First-principles data

- monoclinic YPt₈P₂ (100) surface (space group C2/m, No. 12), slab: large: RPBE Ead of S using RPBE -1.628 eV
- B2 FeCo (110) surface (space group Pm3̄m, No. 221), slab: large: RPBE Ead of S using RPBE -1.97 eV
- orthorhombic SrCu₄Si (110) surface (space group Cmmm, No. 65), slab: large: RPBE Ead of S using RPBE -2.39 eV
- rhombohedral Pr₂Ni₃Ga (0001) surface (space group R3̄m, No. 166), slab: large: RPBE Ead of S using RPBE -3.02 eV
- Co3B (space group Pnma), (101) surface, slab: large: RPBE Ead of S using RPBE -2.11 eV
- orthorhombic Sc₅Al (131) surface (space group Cmmm, No. 65), slab: large: RPBE Ead of S using RPBE -3.28 eV
- tetragonal PdTeI (100) surface (space group P4₂/mmc, No. 131), slab: large: RPBE (remark: relaxed again to a volume 9% larger than its try's) Ead of S using RPBE 0.694 eV
- tetragonal Hf₂Ag (103) surface (space group I4/mmm, No. 139), slab: large: RPBE Ead of S using RPBE -3.19 eV